Calculated properties

[TASK on r2SCAN+rVV10 geometries] 2H-MoS2 (P63/mmc) with a substitutional Ta_Mo density of 3.7×10²⁰ cm⁻³ (2% of the Mo sublattice), bulk layered crystal, periodic array of neutral dopants, at the undoped r2SCAN+rVV10 lattice, no spin-orbit coupling (remark: not checked against measurements): v_doped/v_undoped (band velocity at the Fermi surface, supercell folding corrected) = 0.98, Bloch character of the unfolded band at the Fermi energy = 86 %, Ta-derived fraction of the band at the Fermi level EF = 3.1 %, projection of the pristine host band onto the atom the dopant replaces, at the Fermi surface = 1.4 %
[r2SCAN molecular dynamics] hexagonal aluminum nitride (AlN) (space group P6_3mc, no. 186), N primary knock-on atom (PKA), wurtzite structure, bonded to 4 Al, 192-atom cell at 0 K, kicked about 3° off [10-10], 59° from pointing at a bonded neighbour, on a line that passes 0.5 Å from the Al atom 3.6 Å ahead: largest single-atom E_kin excluding the struck atom, following a recoil of 11.9 eV = 1.1 eV, largest single-atom E_kin excluding the struck atom, following a recoil of 14.3 eV = 2.0 eV, largest single-atom E_kin excluding the struck atom, following a recoil of 15.7 eV = 0.8 eV, largest single-atom E_kin excluding the struck atom, following a recoil of 17.2 eV = 1.3 eV
[optB88-vdW//r2SCAN+rVV10] a-HfO2 slab with 6.7 surface OH per nm², (cyclopentadienyl)tris(dimethylamido)hafnium adsorbed on a full inhibitor layer of hexafluoroacetylacetone (enol) (bound by Hhfac + OH* → C5HO2F6* + H2O; 2.5 per nm²), less one molecule per cell,, 1.19 nm² cell (remark: not checked against measurements; one patch of a glass that a learned potential made; the reference layer relaxed to a lower form): molecular E_ads, negative for exothermic adsorption = -1.32 eV
[r2SCAN+rVV10] copper (100) surface, bare before adsorption, with 3.9 × 10¹⁴ O atoms/cm² adsorbed, 1.01 nm² cell: avg. Bader partial charge, added O on 4 Cu = -1.07 e, average O–Cu bond length of added O bonded to 4 Cu = 1.960 angstrom
[rev-vdW-DF2] CH3C(N)NH adsorbed on the Al/Co-terminated CoAl(110) surface: net Bader charge of the adsorbate = -1.45 e, ΔΦ upon adsorption (1 adsorbate per 0.91 nm²) = -0.89 eV, highest adsorbate normal-mode frequency (harmonic approximation) = 3352 cm-1
[r2SCAN+rVV10] polar o-phase (Pca21) HfO2 containing uncompensated O vacancies at a site concentration of 1.56%, stress-free, Hf32O63 cell, uniform polarization reversal with the polar and spacer layers swapping roles (remark: not checked against measurements): energy offset of the reversed-polarization state from the starting state, without dopant migration = 8.3 meV per formula unit, ferroelectric polarization Ps along c, half of the total reversal 2P_s = 54.5 μC/cm²
[transition-state theory on optB88-vdW//r2SCAN+rVV10] amorphous WO3 with 4.1 OH per nm² (a model of tungsten's native oxide), reaction O-H* + RuCpEt(CO)2 → O-Ru(C5H5)(CO)2* + C2H6 (RuCpEt(CO)2 = dicarbonyl(cyclopentadienyl)(ethyl)ruthenium), 1.46 nm² cell, gas at 10 Pa (remark: r2SCAN+rVV10 missed its lab check on sticking probabilities; a lower path may exist; one patch of a glass that a learned potential made): activation energy for reaction out of the adsorbed state from the Arrhenius equation at 250 °C = 0.62 eV, log10 of the surface reaction rate constant relative to the adsorbed state, k in s⁻¹, T = 250 °C = 7.2, log10(k_rev/s⁻¹) at 250 °C = -5.3, log10 of the reaction probability at 250 °C = -3.1
[RPBE//r2SCAN+rVV10] bare Co(0001) slab, reaction Ru(EtCp)2 → C14H17Ru* + H* (by C-H scission; Ru(EtCp)2 = bis(ethylcyclopentadienyl)ruthenium), 0.84 nm² cell (remark: not checked against measurements): reaction energy before product desorption, relative to the separated reactants = 1.65 eV
[r2SCAN] complex of one oxygen vacancy and 2 hydrogen atoms near the a-HfO2/a-InGaZn4O7 interface, 0.6 Å into the amorphous InGaZn4O7 from interface 1 (remark: one site in one model; a nearby site is lower; a lower state of another sort isn't counted; includes a wider rearrangement of the stack; a lower structure may be missing; not checked against measurements): passivation energy gain relative to 2 free H atoms (positive = bound), for charge +2 both with and without the added atoms = 5.40 eV, Eb relative to 2 free H atoms (positive if bound), EF at the CBM of a-InGaZn4O7 = 5.40 eV
[ωB97X-D3(BJ)] gaseous WO(NH2), name: amidooxotungsten: q_Hirshfeld(W) = 0.47 e, q_Hirshfeld(O) = -0.37 e, amido ligand charge (Hirshfeld) = -0.10 e, W Hirshfeld spin population = 2.92, O Hirshfeld spin population = 0.02, Hirshfeld spin on NH2 = 0.07
[HSE06 on r2SCAN geometries] Te-doped Ge (Fd-3m, 6.8×10²⁰ cm⁻³, 1.56 at.% substitutional Te), periodic array of neutral dopants, at the undoped r2SCAN lattice, no spin-orbit coupling, conduction band edge taken at L (remark: not checked against measurements; the sampled k-points may miss some valleys): height of the Fermi level above the conduction band bottom in the undoped crystal with the same free-electron density and a uniform neutralising background = 0.533 eV
[harmonic transition-state theory on optB88-vdW//rev-vdW-DF2] elementary step MoI4* + * → MoI3* + I* on Mo3Si(110) with Si termination (remark: the same calculation in rev-vdW-DF2 missed its lab check on barriers; it probably has a faster way to split): log10 kf(200 °C) in s⁻¹ = 10.0, log10 kf(300 °C) in s⁻¹ = 10.5, log10 kf(400 °C) in s⁻¹ = 10.9, base-10 logarithm of the per-site reverse rate constant in s⁻¹ at 300 °C and unit coverages = 2.8, log₁₀ of the surface reaction probability per collision from the gas phase at 300 °C = 0.0
[LAK on r2SCAN geometries] amorphous InGaZnO4 of low density (5.53 g/cm³), O atom (bonded to 1 Ga and 3 Zn; 2.66 Å from the defect) at interstitial H (charge -1; as H on metal; nearest metals Ga at 1.7 Å, Ga at 2.0 Å, Zn at 2.9 Å, Ga at 2.9 Å and Ga at 3.4 Å) (remark: such values missed their lab check; a learned potential made the glass; usually not the lowest form at this charge; includes a lasting rearrangement of the glass): ¹⁷O quadrupolar coupling constant C_Q = -1.66 MHz
[r2SCAN+rVV10] organosilicate glass (SiCOH) with two methyl groups to three Si (modelled as Si27C18O45H54), one He atom, at one cell's lowest site, centred 2.96 Å from the nearest atom of the undisturbed glass, closest contact He to O 2.98 Å, at rest (remark: the glass is a bond-switching model): Bader charge on He = -0.01 e, max. atomic displ. (host atoms) = 0.02 angstrom, strain energy of the glass network = 0.00 eV
[LAK on r2SCAN geometries] a-InGaO (In:Ga = 1:5), O atom (bonded to 1 In and 2 Ga at 1.82 to 2.16 Å), defect-free, quenched sample 2 (remark: such values missed their lab check; a learned potential made the glass): ¹⁷O quadrupolar coupling constant C_Q = 5.64 MHz
[ωB97M-V//PBE0-D3(BJ)] gas-phase reaction MgMe2 + NH3 → MgMe(NH2) + CH4 (remark: not checked against measurements): heat of reaction at 298 K (ΔH, negative if exothermic) = -74.4 kJ/mol, ΔGr at 298 K and 1 bar = -73 kJ/mol, ΔGr at 500 K and 1 bar = -73 kJ/mol, ΔGr at 700 K and 1 bar = -72 kJ/mol
[r2SCAN+rVV10 on rescaled rev-vdW-DF2 geometries] substitutional Zr at the Mo site 3.1 Å below the Si-terminated (112) surface of tetragonal MoSi2 (remark: the same calculation in rev-vdW-DF2 missed its lab check on pure metals): Zr_Mo defect formation energy with chemical potentials from solid Zr and solid Mo = 0.86 eV, energy change on moving the impurity to this site from an equivalent site 5.0 Å below the surface = -0.55 eV
[r2SCAN] rhombohedral Na1 S2 Sn1 (space group R-3m, no. 166) (remark: the lattice has imaginary phonons at 295 K in one or more functionals): hexagonal lattice constant a = 3.874 angstrom, c_hex = 20.307 angstrom
[r2SCAN ΔSCF on r2SCAN+rVV10 geometries] Ir(111) with one fcc-bound O atom per four top-layer Ir atoms (2×2 periodicity), Cl atom (bonded to Ir of the surface) of reacted WCl6 (split into Cl5W (on Ir and O) and Cl (on Ir)), coverage 0.98 per nm² (remark: its lab check passed, but had no case like this; other products may be lower): Cl 2p3/2 XPS peak position on a Fermi-referenced binding-energy scale calibrated with one measured line = 196.84 eV
[HSE06 ΔSCF on r2SCAN+rVV10 geometries] (101)-oriented α-cristobalite SiO2 with a single-silanol surface concentration of 4.9 × 10¹⁴ cm⁻², O atom (in C6H20HfN3O3Sn; bonded to Sn and Hf; accepting an H bond from O) of the adsorbed product of the step Hf-O-H* + Sn(NMe2)4 → Hf-O-Sn(NMe2)3* + HNMe2 (earlier: HfCl4 binds at O-H and loses Cl as HCl, then H2O replaces the grafted group's Cl with OH, releasing HCl (three times)), coverage 0.61 per nm² (remark: not checked against measurements; the product may have lower forms): EB(O 1s) − EB(O 1s of O bonded to 2 H in gas-phase H2O) = -4.09 eV
[RPBE ΔSCF on r2SCAN+rVV10 geometries] Mo(110) (clean surface), surface Mo atom (bonded to H and 10 Mo, and to C of the adsorbate; level with the adsorbate-free surface's top heavy atom; one of 2 alike) beside intact adsorbed RuCp2, coverage 0.89 per nm² (remark: its lab check passed, but had no case like this; partly dissociated, with a bond stretched by over 18%): Mo 3d5/2 XPS peak position on a Fermi-referenced binding-energy scale calibrated with one measured line = 227.67 eV, Mo 3d5/2 core-level shift with respect to the substrate line = -0.22 eV
[r2SCAN + SOC + Boltzmann transport] C40 NbSi2 (space group P6222) (remark: the same calculation in r2SCAN missed its lab check): electrical resistivity due to phonon scattering at 673 K, current along a = 104 μΩ cm, ρc(673 K), phonon-limited = 55.7 μΩ cm, directionally averaged electron-phonon resistivity at 673 K = 80.7 μΩ cm
[rev-vdW-DF2] Hf in place of one Si atom 0.4 Å below the Si-terminated TaSi2(10-12) surface (remark: this method missed its lab check on pure metals): Hf_Si defect formation energy with chemical potentials from solid Hf and solid Si = 0.85 eV, energy change on moving the impurity to this site from an equivalent site 4.2 Å below the surface = -0.67 eV
[r2SCAN + harmonic transition-state theory] regular Ga–O bond near the interface between amorphous InGa3Zn2O8 and amorphous Al2O3 on top of it, 0.9 Å into the amorphous InGa3Zn2O8 from interface 2, total charge 0, reaction: Ga-O + H2O → Ga-OH + H-O (remark: one path at one site in one model; the reactants have a lower arrangement; only H's modes are counted, with one too many at the saddle; no tunnelling; not checked against measurements): ratio of forward rate constants for H and D, kf(H)/kf(D), at 125 °C = 1.3, ratio of forward rate constants for H and D, kf(H)/kf(D), at 400 °C = 1.1